Simulation summary

| formula | symmetry | system | experimental value | theory | remark | result |
|---|---|---|---|---|---|---|
| delta-Pd₂Al₃ | - | Pb at the Pd position, 5.56% Pb doping | - | r²SCAN | - | electronic density of states near the Fermi level (within about 0.4 eV) 0.202 states/eV per atom |
| IrRh(100) | Pmmn, No. 59 | 12.1 Å thick layer | - | r²SCAN | - | work function 4.69 eV |
| V15Rh | Pm-3m | - | - | HSE06 | - | electronic density of states near the Fermi level (within about 0.4 eV) 1.123 states/eV per atom |
| SiSbSe3 | R-3 | sheet, 1 layer | - | MVS | - | conduction band minimum below the vacuum level 3.91 eV |
| Ga6S6TeSe2 | C2/m | - | - | HSE06+D3(BJ) | - | electronic density of states near the Fermi level (within about 0.4 eV) 0.135 states/eV per atom |
| ScAuAg | P4/mmm | - | - | SevenNet-0 (machine-learned potential) | - | lowest ω_opt(Γ) (< 0 if imaginary) 51.06 cm-1 |
| MnNi₂ | I4₁/amd, No. 141 | - | - | LDA | doubtful: it includes the strain energy of another functional's geometry | enthalpy of formation -0.03 eV per atom |
| osbornite (TiN) | - | - | shear modulus = 176.2 GPa, Young's modulus = 440 GPa, C11 = 625 GPa (cubic), C12 = 165 GPa (cubic), C44 = 163 GPa (cubic), Poisson's ratio = 0.19 (cubic) | SevenNet-l3i5 (machine-learned potential) | - | G_VRH 140.2 GPa; polycrystalline Young's modulus (Hill) 362.3 GPa; stiffness matrix element C11 509.6 GPa; stiffness matrix element C12 180.6 GPa; stiffness matrix element C44 126.0 GPa; Hill-averaged Poisson ratio 0.292 |
| MnCO3 | P2/c | Ge substituting for C, 1 in 6 | - | PBEsol+DMFT | not the ground state | largest long-lived d-shell local moment in the paramagnetic state 4.867 Bohr magnetons; largest instantaneous d-electron local moment 4.880 Bohr magnetons |
| Cu₃AgNb₄O₁₂ | P1, No. 1 | - | - | r²SCAN | - | Ag–neighbour distance averaged over the 3 closest atoms 2.232 angstrom |
| TiAlN(100) | I-4m2, No. 119 | 4.2 Å thick layer | - | PET-MAD-S 1.6 (machine-learned potential) | - | specific surface energy 1.21 J/m² |
| Bi₂S₂Se | Immm, No. 71 | - | - | PBEsol | - | volume per atom 29.4 Å³/atom |
| Cu₂HfSe₃ | P2₁/m, No. 11 | freestanding sheet, 2 layers thick | - | HSE06+D3(BJ) | - | calculated band gap 1.18 eV |
| Mg8SiGe3 | Pm-3m | neutral Ge vacancy, 24-atom cell | - | PBEsol | doubtful: the moment doesn't fit the electron count, so bands are partly filled on this k-mesh | calculated gap between the highest occupied and lowest unoccupied levels 0.000 eV |
| VHf₃NbC₅ | Imm2, No. 44 | - | - | PBEsol | - | lowest ω_opt(Γ) (< 0 if imaginary) 81.58 cm-1 |
| CuBO₂(110) | I-42d, No. 122 | 12.2 Å thick layer | - | HSE06 | - | calculated band gap 2.96 eV |
| HfZrTaWSi₂ | Pmn2₁, No. 31 | - | - | TM | doubtful: it includes the strain energy of another functional's geometry | formation energy referenced to the Pmn21 phases of Hf₂TaWSi₂ and Zr₂TaWSi₂ 0.362 meV per atom |
| ZnAl₂Te₄ | P-42m, No. 111 | Ni at the Al position, on 1 of 8 sublattice sites | - | mTASK | - | total magnetic moment per cell 3 Bohr magnetons; largest local spin magnetic moment μ_spin 1.430 Bohr magnetons |
| HCrO₂ | Cc, No. 9 | - | - | PBEsol | doubtful: it relaxed to a cell whose proportions differ from the given one's by over 8% | largest local spin magnetic moment μ_spin 2.393 Bohr magnetons |
| Nb₅WCN₅ | Cm, No. 8 | neutral N vacancy (site 3 of 5), supercell size: 36 atoms, reference: pure elements | - | r²SCAN | - | defect formation enthalpy ΔH_f 3.11 eV |
| Sr4Au3Bi | I4/mmm | neutral Bi-on-Sr antisite, 32-atom cell | - | r²SCAN | doubtful: the result may have an error that comes from the set-up or the analysis | mean outward NN displacement Δr around the defect 0.031 angstrom |
| Sc2AlSi2 | P4/mbm | (100) surface, 16.4 Å film | - | BLYP | - | electronic density of states near the Fermi level (within about 0.2 eV) 0.475 states/eV per atom |
| Ni₈Cu₃(100) | C2/m, No. 12 | 11.3 Å thick layer | - | PBEsol | - | mean distance to the closest neighbouring atom 2.414 angstrom; film thickness (nucleus to nucleus) 10.82 angstrom; minimum interatomic distance 2.367 angstrom |
| TiCoGe₂(100) | P4/nmm, No. 129 | 3.7 Å thick layer | - | r²SCAN | - | calculated band gap 0.00 eV |